Compound, System, Functional, Remark, O 1s binding energy relative to the average for oxygen in the defect-free film [eV]
reduced-density amorphous InGaZnO4 (ρ = 5.53 g cm⁻³), "O atom (of a hydroxyl; neighbours Ga at 1.94 Å (which has 4 O), Zn at 1.98 Å (4 O); H at 1.000 Å; 1.0 Å from the defect) at interstitial H (charge -1; as a hydroxyl; nearest metals Ga at 2.3 Å, Zn at 2.4 Å, Zn at 2.7 Å, Ga at 2.8 Å and In at 2.9 Å)", HSE06 ΔSCF on r²SCAN geometries, "a learned potential made the glass; metals trap two of the electrons, and in HSE06 such forms are almost never as stable as charge +1; without the cell's charged background, about 0.2 eV higher per unit of positive charge", 1.10